Simulation summary

TaMnCoRu [No. 216] was studied in r²SCAN, where its mean Bader charge on tantalum atoms equals 1.21 e, its mean Bader charge on manganese atoms equals 0.58 e, its mean Bader charge on cobalt atoms equals -0.53 e and its mean Bader charge on ruthenium atoms equals -1.26 e.
Nb6FeRu [I4/mmm] was studied in r²SCAN, where its mean Bader charge on niobium atoms equals 0.32 e, its mean Bader charge on iron atoms equals -0.54 e and its mean Bader charge on ruthenium atoms equals -1.41 e.
Within r²SCAN, CrGa4 [Im-3m] is found to have a mean Bader charge on chromium atoms of 0.22 e and a mean Bader charge on gallium atoms of -0.06 e.
YMgSn [No. 139] was studied in r²SCAN, where its mean Bader charge on yttrium atoms equals 1.54 e, its mean Bader charge on magnesium atoms equals 1.14 e and its mean Bader charge on tin atoms equals -2.65 e.
Within r2SCAN+U, Ca₂NiTa₂O₈ [No. 15] is found to have a mean Bader charge on calcium atoms of 1.58 e, a mean Bader charge on nickel atoms of 1.40 e, a mean Bader charge on tantalum atoms of 2.95 e and a mean Bader charge on oxygen atoms of -1.31 e.
FeRuRh₄ [No. 47] was studied in r²SCAN, where its mean Bader charge on iron atoms equals 0.65 e, its mean Bader charge on ruthenium atoms equals 0.18 e and its mean Bader charge on rhodium atoms equals -0.21 e.
Within r2SCAN+U, K3Fe(PO4)2 [P-3m1] is found to have a mean Bader charge on potassium atoms of 0.87 e, a mean Bader charge on iron atoms of 2.07 e, a mean Bader charge on phosphorus atoms of 3.86 e and a mean Bader charge on oxygen atoms of -1.55 e.
BaFeF₅ [No. 14] was studied in r2SCAN+U, where its mean Bader charge on barium atoms equals 1.76 e, its mean Bader charge on iron atoms equals 2.13 e and its mean Bader charge on fluorine atoms equals -0.78 e.
Cs3In(SO4)3 [R3c] was studied in r²SCAN, where its mean Bader charge on cesium atoms equals 0.92 e, its mean Bader charge on indium atoms equals 2.16 e, its mean Bader charge on sulfur atoms equals 4.07 e and its mean Bader charge on oxygen atoms equals -1.43 e.
Pt₂Ga₁₃ [No. 2] was studied in r²SCAN, where its mean Bader charge on platinum atoms equals -1.33 e and its mean Bader charge on gallium atoms equals 0.20 e.
C₁₁H₁₄Ag₂I₃NS₂ [No. 2] was studied in r2SCAN+rVV10, where its mean Bader charge on silver atoms equals 0.32 e, its mean Bader charge on carbon atoms equals 0.04 e, its mean Bader charge on nitrogen atoms equals -1.31 e, its mean Bader charge on hydrogen atoms equals 0.06 e, its mean Bader charge on sulfur atoms equals 0.37 e and its mean Bader charge on iodine atoms equals -0.45 e.
CaSi2 [P4332] was studied in r²SCAN, where its mean Bader charge on calcium atoms equals 1.40 e and its mean Bader charge on silicon atoms equals -0.70 e.
CsKNbSe₂S [No. 12] was studied in r2SCAN+rVV10, where its mean Bader charge on cesium atoms equals 0.80 e, its mean Bader charge on potassium atoms equals 0.83 e, its mean Bader charge on niobium atoms equals 1.59 e, its mean Bader charge on selenium atoms equals -1.07 e and its mean Bader charge on sulfur atoms equals -1.09 e.
Within r2SCAN+rVV10, Bi2CuUS6 [R3] is found to have a mean Bader charge on bismuth atoms of 1.41 e, a mean Bader charge on copper atoms of 0.58 e, a mean Bader charge on uranium atoms of 2.14 e and a mean Bader charge on sulfur atoms of -0.92 e.
Hf₆ZnAl [No. 123] was studied in r²SCAN, where its mean Bader charge on hafnium atoms equals 0.35 e, its mean Bader charge on zinc atoms equals -1.18 e and its mean Bader charge on aluminum atoms equals -0.94 e.
Within r2SCAN+rVV10, HfBr2Cl6 [C2/c] is found to have a mean Bader charge on hafnium atoms of 2.46 e, a mean Bader charge on bromine atoms of 0.19 e and a mean Bader charge on chlorine atoms of -0.48 e.